First-principles data

We ran r²SCAN+rVV10 on C2/m BaBiO3(111) on P-4m2 AlInAs2(112) [zincblende (110)] and found that its interfacial work of separation is 1.79 J m⁻², its d_min (film–substrate) is 1.74 Å and its interface dipole barrier is -0.47 eV.